Simulation summary

A pair made of a Ti-for-Al substitution and a Zn-for-Al substitution in wurtzite AlN (space group P63mc) (ground-state structure at each charge state q) was studied in DD-r2SCAN (remark: not checked against measurements), where its relaxation volume (charge 0) equals 6.3 Å³, its slope of the formation energy with tensile biaxial strain in the (001) plane (charge 0) equals -162 meV/% and its slope of the formation energy with tensile strain under uniaxial stress along [100] (charge 0) equals -58 meV/%.

Within DFT-HSE06, C on Si's site next to C on Si's site in 3C-SiC (space group F-43m) (in its lowest form at each charge) (remark: not checked against measurements) is found to have a relaxation volume (charge +1, Fermi level at the valence band top) of -15.9 Å³, a relaxation volume (charge +1, Fermi level at the conduction band bottom) of -16.3 Å³, a slope of the formation energy with tensile biaxial strain in the (001) plane (charge +1, Fermi level at the valence band top, minimum over orientations) of 262 meV/%, a slope of the formation energy with tensile biaxial strain in the (001) plane (charge +1, Fermi level at the valence band top, maximum over orientations) of 326 meV/%, a slope of the formation energy with tensile strain under uniaxial stress along [110] (charge +1, Fermi level at the valence band top, minimum over orientations) of 73 meV/% and a slope of the formation energy with tensile strain under uniaxial stress along [110] (charge +1, Fermi level at the valence band top, maximum over orientations) of 223 meV/%.

Within DD-r2SCAN, a pair made of a N-for-O substitution and a vacancy on the Sc sublattice in cubic Sc2O3 (space group Ia-3) (ground-state structure at each charge state q) (remark: not checked against measurements) is found to have a relaxation volume (charge +2, Fermi level at the valence band top) of 3.7 Å³, a relaxation volume (charge +2, Fermi level at the conduction band bottom) of 6.3 Å³, a slope of the formation energy with tensile biaxial strain in the (001) plane (charge +2, Fermi level at the valence band top, minimum over orientations) of -62 meV/%, a slope of the formation energy with tensile biaxial strain in the (001) plane (charge +2, Fermi level at the valence band top, maximum over orientations) of -36 meV/%, a slope of the formation energy with tensile strain under uniaxial stress along [110] (charge +2, Fermi level at the valence band top, minimum over orientations) of -48 meV/% and a slope of the formation energy with tensile strain under uniaxial stress along [110] (charge +2, Fermi level at the valence band top, maximum over orientations) of 20 meV/%.

A pair made of a Ge-for-Al substitution and a Si-for-Al substitution in α-Al2O3 (ground-state structure at each charge state q) was studied in DFT-r2SCAN (remark: not checked against measurements), where its relaxation volume (charge 0) equals 8.6 Å³, its slope of the formation energy with tensile biaxial strain in the (001) plane (charge 0) equals -263 meV/% and its slope of the formation energy with tensile strain under uniaxial stress along [100] (charge 0) equals -93 meV/%.

Within DFT-r2SCAN, a pair made of an Ag-for-Zn substitution and a Sn-for-Zn substitution in wurtzite ZnO (space group P63mc) (ground-state structure at each charge state q) (remark: not checked against measurements) is found to have a relaxation volume (charge +2, Fermi level at the valence band top) of 19.8 Å³, a relaxation volume (charge +2, Fermi level at the conduction band bottom) of 23.1 Å³, a slope of the formation energy with tensile biaxial strain in the (001) plane (charge +2, Fermi level at the valence band top) of -263 meV/%, a slope of the formation energy with tensile strain under uniaxial stress along [100] (charge +2, Fermi level at the valence band top, minimum over orientations) of -100 meV/% and a slope of the formation energy with tensile strain under uniaxial stress along [100] (charge +2, Fermi level at the valence band top, maximum over orientations) of -53 meV/%.

A pair made of a Si-on-Hf antisite defect and a Si-on-Hf antisite defect in HfSiO4 (space group I41/amd) (ground-state structure at each charge state q) was studied in DD-r2SCAN (remark: not checked against measurements), where its relaxation volume (charge +1, Fermi level at the valence band top) equals 9.2 Å³ and its relaxation volume (charge +1, Fermi level at the conduction band bottom) equals 13.1 Å³.

Mg on Zr's site next to Ti on Zr's site in monoclinic ZrO2 (space group P21/c) (in its lowest form at each charge) was studied in DFT-HSE06 (remark: the pair may not be bound; not checked against measurements), where its relaxation volume (charge -3, Fermi level at the valence band top) equals -1.0 Å³ and its relaxation volume (charge -3, Fermi level at the conduction band bottom) equals 0.7 Å³.

A pair made of a F-for-O substitution and a P-for-Si substitution in zircon (ZrSiO4) (ground-state structure at each charge state q) was studied in DFT-r2SCAN (remark: the pair may not be bound; not checked against measurements), where its relaxation volume (charge +2, Fermi level at the valence band top) equals 1.4 Å³, its relaxation volume (charge +2, Fermi level at the conduction band bottom) equals 10.2 Å³, its slope of the formation energy with tensile biaxial strain in the (001) plane (charge +2, Fermi level at the valence band top) equals -45 meV/%, its slope of the formation energy with tensile strain under uniaxial stress along [100] (charge +2, Fermi level at the valence band top, minimum over orientations) equals -46 meV/% and its slope of the formation energy with tensile strain under uniaxial stress along [100] (charge +2, Fermi level at the valence band top, maximum over orientations) equals 3 meV/%.

Within DFT-r2SCAN, C on Si's site next to Hf on Si's site in alpha-quartz SiO2 (space group P3221) (in its lowest form at each charge) (remark: not checked against measurements) is found to have a relaxation volume (charge 0) of -2.3 Å³, a slope of the formation energy with tensile biaxial strain in the (001) plane (charge 0) of 4 meV/%, a slope of the formation energy with tensile strain under uniaxial stress along [100] (charge 0, minimum over orientations) of -48 meV/% and a slope of the formation energy with tensile strain under uniaxial stress along [100] (charge 0, maximum over orientations) of 76 meV/%.

A pair made of a F-for-O substitution and an Y-for-Hf substitution in ferroelectric orthorhombic HfO2 (ground-state structure at each charge state q) was studied in DFT-HSE06 (remark: not checked against measurements), where its relaxation volume (charge -2, Fermi level at the valence band top) equals 11.1 Å³, its relaxation volume (charge -2, Fermi level at the conduction band bottom) equals 8.3 Å³, its slope of the formation energy with tensile biaxial strain in the (001) plane (charge -2, Fermi level at the valence band top) equals -112 meV/% and its slope of the formation energy with tensile strain under uniaxial stress along [100] (charge -2, Fermi level at the valence band top) equals -3 meV/%.

Within DFT-HSE06, Te on Si's site next to a vacancy of Si in diamond cubic Si (space group Fd-3m) (in its lowest form at each charge) is found to have a relaxation volume (charge -1, Fermi level at the valence band top) of -8.8 Å³, a relaxation volume (charge -1, Fermi level at the conduction band bottom) of -5.9 Å³, a slope of the formation energy with tensile biaxial strain in the (001) plane (charge -1, Fermi level at the valence band top, minimum over orientations) of 39 meV/%, a slope of the formation energy with tensile biaxial strain in the (001) plane (charge -1, Fermi level at the valence band top, maximum over orientations) of 125 meV/%, a slope of the formation energy with tensile strain under uniaxial stress along [110] (charge -1, Fermi level at the valence band top, minimum over orientations) of 7 meV/% and a slope of the formation energy with tensile strain under uniaxial stress along [110] (charge -1, Fermi level at the valence band top, maximum over orientations) of 102 meV/%.

Br trapped at a vacancy of Au in AuAl2 (space group Fm-3m) (nearest neighbors of Br: 8 Al) was studied in DFT-r2SCAN (remark: rough, from a coarse k-mesh), where its relaxation volume equals 13.9 Å³.

Within DFT-r2SCAN, vanadium (V, which isn't a vacancy) on Sn's site in rutile SnO2 (space group P42/mnm) (in its lowest form at each charge) (remark: not checked against measurements) is found to have a relaxation volume (charge -1, Fermi level at the valence band top) of -2.6 Å³ and a relaxation volume (charge -1, Fermi level at the conduction band bottom) of -11.2 Å³.

A pair made of a Zn-for-Ca substitution and a vacancy on the Ca sublattice in CaF2 (space group Fm-3m) (in the energetically most favorable arrangement on its migration route) was studied in DFT-r2SCAN (remark: a rival form or path lies close; an unsure charge correction; not checked against measurements), where its relaxation volume (charge -2, Fermi level at the valence band top) equals 9.8 Å³ and its relaxation volume (charge -2, Fermi level at the conduction band bottom) equals -11.7 Å³.

Within DFT-HSE06, a pair made of an In-for-Ga substitution and a H interstitial in wurtzite GaN (ground-state structure at each charge state q) (remark: not checked against measurements) is found to have a relaxation volume (charge -1, Fermi level at the valence band top) of 11.1 Å³, a relaxation volume (charge -1, Fermi level at the conduction band bottom) of 5.0 Å³, a slope of the formation energy with tensile biaxial strain in the (001) plane (charge -1, Fermi level at the valence band top) of -157 meV/%, a slope of the formation energy with tensile strain under uniaxial stress along [100] (charge -1, Fermi level at the valence band top, minimum over orientations) of -56 meV/% and a slope of the formation energy with tensile strain under uniaxial stress along [100] (charge -1, Fermi level at the valence band top, maximum over orientations) of -48 meV/%.

N trapped at a vacancy of Co in CoSi (space group P213) (N adjacent to 3 Si and 1 Co) was studied in DFT-r2SCAN (remark: rough, from a coarse k-mesh), where its relaxation volume equals 2.8 Å³.

B migration by the interstitial mechanism in Hf (space group P63/mmc) (at the highest saddle for diffusion within the (001) plane, B next to 6 Hf) was studied in DFT-r2SCAN (remark: rough, from a coarse k-mesh), where its relaxation volume equals 9.8 Å³.

Ga on Mg's site next to a vacancy of Mg in MgO (space group Fm-3m) (in its lowest form at each charge) was studied in DFT-r2SCAN (remark: not checked against measurements), where its relaxation volume (charge -1, Fermi level at the valence band top) equals 0.3 Å³, its relaxation volume (charge -1, Fermi level at the conduction band bottom) equals -9.5 Å³, its slope of the formation energy with tensile biaxial strain in the (001) plane (charge -1, Fermi level at the valence band top, minimum over orientations) equals -10 meV/%, its slope of the formation energy with tensile biaxial strain in the (001) plane (charge -1, Fermi level at the valence band top, maximum over orientations) equals 6 meV/%, its slope of the formation energy with tensile strain under uniaxial stress along [110] (charge -1, Fermi level at the valence band top, minimum over orientations) equals -5 meV/% and its slope of the formation energy with tensile strain under uniaxial stress along [110] (charge -1, Fermi level at the valence band top, maximum over orientations) equals 11 meV/%.

Within DFT-PBEsol, a Fe interstitial in BN (space group F-43m) (in the energetically most favorable arrangement on its migration route) (remark: a rival form or path lies close; not checked against measurements) is found to have a relaxation volume (charge 0) of 16.0 Å³.

Within DFT-HSE06, an Au interstitial in zinc-blende AlAs (in the energetically most favorable arrangement on its migration route) (remark: a rival form or path lies close; not checked against measurements) is found to have a relaxation volume (charge +1, Fermi level at the valence band top) of 18.5 Å³ and a relaxation volume (charge +1, Fermi level at the conduction band bottom) of 15.1 Å³.

O trapped at a vacancy of Ni in NiSi (space group Pnma) (O next to 3 Si) was studied in DFT-r2SCAN (remark: rough, from a coarse k-mesh), where its relaxation volume equals 1.4 Å³.

A pair made of a Sn-for-Ga substitution and a vacancy on the Ga sublattice in zinc-blende GaAs (space group F-43m) (ground-state structure at each charge state q) was studied in DFT-HSE06, where its relaxation volume (charge -1, Fermi level at the valence band top) equals -4.5 Å³, its relaxation volume (charge -1, Fermi level at the conduction band bottom) equals -23.3 Å³, its slope of the formation energy with tensile biaxial strain in the (001) plane (charge -1, Fermi level at the valence band top, minimum over orientations) equals 14 meV/%, its slope of the formation energy with tensile biaxial strain in the (001) plane (charge -1, Fermi level at the valence band top, maximum over orientations) equals 32 meV/%, its slope of the formation energy with tensile strain under uniaxial stress along [110] (charge -1, Fermi level at the valence band top, minimum over orientations) equals -13 meV/% and its slope of the formation energy with tensile strain under uniaxial stress along [110] (charge -1, Fermi level at the valence band top, maximum over orientations) equals 35 meV/%.

Al on C's site next to S on C's site in C (space group Fd-3m) (in its lowest form at each charge) was studied in DFT-r2SCAN, where its relaxation volume (charge -1, Fermi level at the valence band top) equals 19.3 Å³, its relaxation volume (charge -1, Fermi level at the conduction band bottom) equals 18.5 Å³, its slope of the formation energy with tensile biaxial strain in the (001) plane (charge -1, Fermi level at the valence band top, minimum over orientations) equals -1250 meV/%, its slope of the formation energy with tensile biaxial strain in the (001) plane (charge -1, Fermi level at the valence band top, maximum over orientations) equals -832 meV/%, its slope of the formation energy with tensile strain under uniaxial stress along [110] (charge -1, Fermi level at the valence band top, minimum over orientations) equals -915 meV/% and its slope of the formation energy with tensile strain under uniaxial stress along [110] (charge -1, Fermi level at the valence band top, maximum over orientations) equals -319 meV/%.

A pair made of a Ge-for-Y substitution and an O interstitial in cubic Y2O3 (space group Ia-3) (ground-state structure at each charge state q) was studied in DD-r2SCAN (remark: not checked against measurements), where its relaxation volume (charge +2, Fermi level at the valence band top) equals -3.6 Å³ and its relaxation volume (charge +2, Fermi level at the conduction band bottom) equals 5.8 Å³.